Calculated properties

DFT-PBEsol run on OsLaSi3 [I4mm, #107], ε_biax = -1% in the (001) plane finished: density of electronic states g(E) within roughly 0.2 eV on either side of the Fermi level = 0.367 states/eV per atom, strain energy = 2.379 meV per atom, direction-averaged in-plane stress σip (positive for tension) = -2.223 GPa
DFT-HSE06 run on RuIr7 [Fm-3m] finished: density of electronic states g(E) within roughly 0.2 eV on either side of the Fermi level = 0.734 states/eV per atom, isotropic shear modulus μ (Hill approximation) = 279.3 GPa, E_Hill = 677.4 GPa, elastic stiffness coefficient c11 = 688.4 GPa, elastic stiffness coefficient c12 = 245.3 GPa, elastic stiffness coefficient c44 = 326.1 GPa